[GGA-PBE] alpha-ZrSi (Pnma), Nb substituting for Zr, under -0.75% of biaxial strain in the (010) plane, 25% Nb: lattice parameter a = 6.965 Å, cell length b = 3.753 Å, lattice parameter c = 5.282 Å, mean dopant–neighbour distance over the 7 closest atoms = 2.741 Å, relative variation of the volume per atom = -1.808 %